Calculated properties

Formula & Space group & System & Functional & Remark & Result \\
\hline
3C-SiC & - & interstitial C (C$_\text{i}$), net magnetization 1 μB (q = +1), 2 μB (q = 0) & HISS & a lower electronic state was found; the spin is unsure; from an extrapolated curve; such barriers missed their lab check, and real ones can be far lower & E$_b$,p (classical, CC diagram, q = 0 before capture) 0.75 eV \\
anatase TiO2 & I41/amd & Cr on Ti's site, net spin 2 μB at charge 0 and 3 μB at charge -1 & HSE06 hybrid DFT & the carrier changes its orbital on the way; such barriers missed their lab check, and real ones can be far lower & classical thermal barrier for electron capture from the 1D configuration-coordinate model, starting charge state 0 0.10 eV; Marcus electron-capture barrier, q = 0 0.13 eV \\
GaN & - & N–As defect pair (N$_\text{i}$–As$_\text{N}$), net magnetization 0 μB (q = +1), 1 μB (q = 0), metastable geometry for q = +1 & DD-r2SCAN & the pair isn't bound at some charges; such barriers missed their lab check, and real ones can be far lower & classical thermal barrier for electron capture from the 1D configuration-coordinate model, starting charge state +1 1.17 eV; Marcus electron-capture barrier, q = +1 1.33 eV; E$_b$,p (classical, CC diagram, q = 0 before capture) 0.85 eV; Marcus-theory energy barrier to hole capture, initial charge 0 0.67 eV \\
α-Al$_2$O$_3$ & #167 & Pt at an interstitial site (Pt$_\text{i}$), net magnetization 1 μB (q = +1), 0 μB (q = 0) & r2SCAN meta-GGA & one vibration describes it poorly; such barriers missed their lab check, and real ones can be far lower & classical thermal barrier for electron capture from the 1D configuration-coordinate model, starting charge state +1 2.31 eV; Marcus electron-capture barrier, q = +1 0.58 eV; E$_b$,p (classical, CC diagram, q = 0 before capture) 0.92 eV; Marcus-theory energy barrier to hole capture, initial charge 0 0.21 eV \\
β-Ga$_2$O$_3$ & #12 & O-site P (P$_\text{O}$), O site with 3 Ga ligands, mean bond length 1.87 Å, net spin moment 1 μB when the charge is +2 and 0 μB when it is +1, metastable geometry at charge +2 & HISS & one charge is never the lowest (negative U); such barriers missed their lab check, and real ones can be far lower & classical thermal barrier for electron capture from the 1D configuration-coordinate model, starting charge state +2 1.06 eV; Marcus electron-capture barrier, q = +2 1.35 eV \\
A-type La$_2$O$_3$ & - & La-site C (C$_\text{La}$), net magnetization 1 μB (q = -2), 2 μB (q = -3), metastable geometry for q = -3 & HSE06 hybrid DFT & it has rearranged away from the named sites; one charge is never the lowest (negative U); the same atoms are lower as another defect; such barriers missed their lab check, and real ones can be far lower & classical thermal barrier for electron capture from the 1D configuration-coordinate model, starting charge state -2 0.10 eV \\
Si & - & F–Zn defect pair (F$_\text{i}$–Zn$_\text{Si}$), net magnetization 2 μB (q = +1), 1 μB (q = 0) & HSE06 hybrid DFT & the spin is unsure; such barriers missed their lab check, and real ones can be far lower & E$_b$,p (classical, CC diagram, q = 0 before capture) 0.02 eV \\
GaAs & - & vacancy–C defect pair (Va$_\text{As}$–C$_\text{As}$), net magnetization 1 μB (q = +1), 0 μB (q = 0) & HSE06 hybrid DFT & one charge is never the lowest (negative U); one vibration describes it poorly; such barriers missed their lab check, and real ones can be far lower & E$_b$,p (classical, CC diagram, q = 0 before capture) 0.19 eV \\